First-principles data

Rh [Fm-3m], adsorbed atomic O on the (111) surface, unreconstructed, with the A step (close-packed, with a square microfacet), on the vicinal (557) surface with terraces 13.1 Å wide, one O per 8.0 Å of step, with O in the terrace's middle, in an fcc hollow, bonded to 3 Rh of the terrace; PBEsol (remark: converged only to about 0.04 eV); work-function shift Δφ with respect to the clean surface 0.14 eV
gas-phase dissociative electron attachment e⁻ + SnH(NMe2) → SnH + NMe2⁻; B2GP-PLYP-D3(BJ)//ωB97X-D3(BJ) (remark: not checked against measurements); thermodynamic threshold (T = 0 K) 2.32 eV
carbon-doped Hf₀.₅Zr₀.₅O₂ in the polar Pca2_1 phase, C on 12.5% of cation sites, σ = 0, Hf₁₄Zr₁₄C₄O₆₄ SQS (one configuration), monodomain, direction 1 = longest axis, direction 3 = +P defined from the fluorite structure; r²SCAN+rVV10; elastic constant C33 without internal-strain relaxation 452 GPa
SiHF₃/Ru(0001); rev-vdW-DF2; largest F-Si bond length inside the adsorbate 1.59 angstrom; Si–H bond length in the adsorbate 1.47 angstrom
V_O defect in amorphous In-Ga-Zn oxide, In/Ga/Zn = 3/2/1; HISS (remark: a learned potential made the glass; not checked against measurements); standard deviation over sites of the lowest single-hop vacancy migration barrier, charge +2 0.43 eV
gas-phase reaction Pt(MeCp)Me3 + NH3 → PtMe3(NH2) + MeCpH; ωB97M(2)//PBE0-D3(BJ) (remark: not checked against measurements; the saddle lies below the separated products; the barrier from the reactants' complex may be much higher); one-step enthalpic barrier at 298 K, measured from the isolated reactants 124.7 kJ mol⁻¹
hexagonal tantalum silicide (TaSi₂) [P6₂22, #180], vacancy-mediated migration of Ti, Ta sublattice, paired with V_Ta, rich limits at the elemental references or the onset of spontaneous vacancy formation, other compounds not considered; PBEsol on r²SCAN geometries (remark: the same calculation in r2SCAN missed its lab check; an upper bound; diffusion in real samples may be far faster); diffusion activation energy at the equilibrium vacancy concentration under Ta-rich conditions 8.84 eV; diffusion activation energy at the equilibrium vacancy concentration under Si-rich conditions 7.10 eV
hafnon (HfSiO₄), Si-vacancy pair (Si_Hf–V_O), Cs-symmetric defect, net charge +2; HSE06 at r²SCAN's lattice; mean bond length d_Si–O from the defect Si to its 6 nearest O atoms (96-atom host supercell) 1.867 angstrom
rearranged configuration of F-bearing a-SiO₂ after F-for-O substitution (0.7 O nm⁻², 2 F per O), removal of one surface atom as SiF4(g), simulation cell with a 1.45 nm² cross-section parallel to the surface; r²SCAN+rVV10 (remark: not checked against measurements; an upper bound; one patch of a glass that a learned potential made); E_removal (easiest site found, any ligands from the surface) 3.93 eV
4H-SiC [P6₃mc, #186], substitutional Nb impurity at the C site (Nb_C), 4H phase, Nb displaced from the quasi-cubic C site on relaxation, +1 charge state, 1×10²⁰ defects per cm³, without phonon-electron scattering, at 300 K in the relaxation time approximation; HSE06 (partly with r²SCAN force constants) + T-matrix and Boltzmann transport (remark: the same calculation in r2SCAN missed its lab check on dopants that give free carriers; the defect's scattering is probably a little low; from a small supercell, whose images affect the defect strongly); cut-off frequency below which phonon modes account for 50% of the lattice heat conduction 2.1 THz; Λph at 50% cumulative κph 2500 nm
bare (111) face of platinum, tricarbonyl(trimethylenemethane)ruthenium adsorbed on a full inhibitor layer of ethanol (bound by EtOH → C2H5O* + ½ H2; 4.2 per nm²), supercell area 1.67 nm², p_gas = 10 Pa; transition-state theory on r²SCAN+rVV10 (remark: not checked against measurements; the reference layer relaxed to a lower form; with estimated vibrations); log10 of the equilibrium site occupancy (fraction of sites) by the intact molecule at 250 °C, neglecting reactions -9.5
the reaction CH3CH2CH2C* → CH3CH2CHC* + H* on Co/Si-terminated CoSi(100); optB88-vdW//rev-vdW-DF2 (remark: not checked against measurements); reaction energy for separately adsorbed reactants and products 0.41 eV